First-principles data

compound & case & method & remark & QCC C_Q for Zn-67 [MHz] \\
\hline
amorphous InGaZnO4 (cooled at 270 K/ps) & Zn atom (bonded to 4 O at 1.90 to 2.11 Å) (the higher in coupling of 2 such), defect-free, quenched sample 2 & LAK on r2SCAN geometries & such values missed their lab check; a learned potential made the glass & 39.9 \\